Computed values

Ti4O5 (001) (I4/m) with a HfN (100) (Fm-3m) overlayer | r2SCAN+rVV10 | work of separation W_sep 1.81 J/m2 | minimum distance across the interface d_min 2.14 Å | work function of HfN minus that of Ti4O5 0.141 eV
Cu2HgSiTe4 (103) (I-42m) with a Rb2PtS2 (011) (Immm) overlayer | r2SCAN+rVV10 | work of separation W_sep 0.529 J/m2 | minimum distance across the interface d_min 2.20 Å | interface dipole (ID) -1.71 eV
AlP (100) (F-43m) with a NaCl (100) (Fm-3m) overlayer | r2SCAN+rVV10 | work of separation W_sep 0.541 J/m2 | minimum distance across the interface d_min 2.77 Å | interface dipole (ID) -2.42 eV
MoO2 (010) (P21/c) with a Pd7Se2 (100) (P21/c) overlayer | r2SCAN+rVV10 | work of separation W_sep 1.02 J/m2 | minimum distance across the interface d_min 2.05 Å | work function of Pd7Se2 minus that of MoO2 -0.979 eV
Ge (110) (Fd-3m) with an YScO3 (001) (Pnma) overlayer | r2SCAN+rVV10 | work of separation W_sep 1.55 J/m2 | minimum distance across the interface d_min 1.93 Å | interface dipole (ID) -1.37 eV
Pr2O2Se (0001) (P-3m1) with a B (01-12) (R-3m) overlayer | r2SCAN+rVV10 | work of separation W_sep 2.73 J/m2 | minimum distance across the interface d_min 1.42 Å | interface dipole (ID) 2.24 eV
Ta3N5 (110) (Cmcm) with a LaInO3 (110) (Pnma) overlayer | r2SCAN+rVV10 | work of separation W_sep 1.97 J/m2 | minimum distance across the interface d_min 1.96 Å | interface dipole (ID) -0.762 eV
ZnSiAs2 (110) (I-42d) with a MoO3 (100) (Pnma) overlayer | r2SCAN+rVV10 | work of separation W_sep 0.598 J/m2 | minimum distance across the interface d_min 1.68 Å | interface dipole (ID) 1.14 eV
Fdd2 Ba3P4(010) on R-3m KErS2(0001), fit 2 | r2SCAN+rVV10 | work of separation W_sep 0.636 J/m2 | minimum distance across the interface d_min 3.01 Å | interface dipole (ID) 2.37 eV
As (0001) (R-3m) with a Sn (100) (I41/amd) overlayer | r2SCAN+rVV10 | work of separation W_sep 0.537 J/m2 | minimum distance across the interface d_min 3.21 Å | work function of Sn minus that of As -0.285 eV
Al2O3 (0001) (R-3c) with a KTbS2 (0001) (R-3m) overlayer | r2SCAN+rVV10 | work of separation W_sep 0.715 J/m2 | minimum distance across the interface d_min 2.49 Å | interface dipole (ID) -2.37 eV
Ca4Al6O13 (100) (I-43m) with an Au (100) (Fm-3m) overlayer | r2SCAN+rVV10 (remark: this method failed a lab check: work of separation) | work of separation W_sep 0.624 J/m2
Bi2TeO5 (100) (Aem2) with a SnO (001) (P4/nmm) overlayer | r2SCAN+rVV10 | work of separation W_sep 0.293 J/m2 | minimum distance across the interface d_min 3.30 Å | interface dipole (ID) 0.334 eV
Si2N2O (110) (Cmc21) with a Sc4C3 (100) (I-43d) overlayer | r2SCAN+rVV10 | work of separation W_sep 2.62 J/m2 | minimum distance across the interface d_min 1.55 Å | interface dipole (ID) -0.998 eV
Bi2MoO6 (100) (Pca21) with an AlAs (110) (F-43m) overlayer | r2SCAN+rVV10 | work of separation W_sep 1.40 J/m2 | minimum distance across the interface d_min 1.79 Å | interface dipole (ID) 0.441 eV
BaSe (100) (Fm-3m) with a SnF4 (001) (I4/mmm) overlayer | r2SCAN+rVV10 | work of separation W_sep 0.366 J/m2 | minimum distance across the interface d_min 2.64 Å | interface dipole (ID) 2.64 eV